aluminum nitride, Mg–vacancy defect pair (Mg_Al–V_Al), charge 0, spin 1, about Cs symmetry, nucleus: Al with 4 N at 1.83 to 1.89 Å, 1.89 Å from the atom with the most spin, mean of 2 alike; HSE06 (remark: the ground state is unsure; may be spin-contaminated; the isotropic part lacks core polarization); isotropic component of the aluminum-27 hyperfine interaction -13.8 MHz; ²⁷Al anisotropic hyperfine constant b (A∥ = a + 2b) 0.64 MHz
α-Al2O3 (R-3c), Hf on Al's site next to Mg on Al's site, charge +1, spin 1/2, about C1 symmetry, nucleus: Al with 6 O at 1.85 to 1.95 Å, 3.28 Å from the atom with the most spin; HSE06 (remark: the isotropic part lacks core polarization); isotropic component of the aluminum-27 hyperfine interaction -9.07 MHz; ²⁷Al anisotropic hyperfine constant b (A∥ = a + 2b) 0.64 MHz
monoclinic hafnia, Al–W defect pair (Al_Hf–W_Hf), charge -1, spin 1, about C1 symmetry, nucleus: Al with 6 O at 1.85 to 2.12 Å, part of the defect, 3.35 Å from the atom with the most spin; HSE06 (remark: the isotropic part lacks core polarization); isotropic component of the aluminum-27 hyperfine interaction 18.5 MHz; ²⁷Al anisotropic hyperfine constant b (A∥ = a + 2b) 0.92 MHz
HfZrO4 (Pc), Al on Zr's site next to W on Hf's site, polar orthorhombic phase, Hf and Zr in alternate (001) planes, charge +2, spin 1/2, about C1 symmetry, nucleus: Al with 6 O at 1.92 to 1.99 Å, part of the defect, 1.93 Å from the atom with the most spin; HSE06 (remark: the isotropic part lacks core polarization); isotropic component of the aluminum-27 hyperfine interaction -27.3 MHz; ²⁷Al anisotropic hyperfine constant b (A∥ = a + 2b) 0.97 MHz
beta-gallium(III) oxide, Al–Zn defect pair (Al_Ga–Zn_Ga), charge +1, spin 1, on the Ga site with 4 O at a mean 1.84 Å and the Ga site with 6 O at a mean 2.00 Å, about C1 symmetry, nucleus: Al with 6 O at 1.87 to 1.99 Å, part of the defect, 1.97 Å from the atom with the most spin; DD-PBE0 on HSE06 geometries (remark: the isotropic part lacks core polarization); isotropic component of the aluminum-27 hyperfine interaction -8.19 MHz; ²⁷Al anisotropic hyperfine constant b (A∥ = a + 2b) 0.51 MHz
cubic indium(III) oxide, Al–N defect pair (Al_In–N_O), charge 0, spin 1/2, on the In site with 6 O at a mean 2.18 Å, about C1 symmetry, nucleus: Al with 5 O at 1.96 to 2.02 Å and 1 N at 2.01 Å, part of the defect, 2.01 Å from the atom with the most spin; HSE06 (remark: the isotropic part lacks core polarization); isotropic component of the aluminum-27 hyperfine interaction -26.6 MHz; ²⁷Al anisotropic hyperfine constant b (A∥ = a + 2b) 0.60 MHz
hexagonal lanthana (P3̄m1), Al–O defect pair (Al_La–Oᵢ), charge +1, spin 1/2, about C1 symmetry, nucleus: Al with 4 O at 1.80 to 1.84 Å, part of the defect, 2.33 Å from the atom with the most spin; HSE06 (remark: the isotropic part lacks core polarization); isotropic component of the aluminum-27 hyperfine interaction -10.8 MHz; ²⁷Al anisotropic hyperfine constant b (A∥ = a + 2b) 0.50 MHz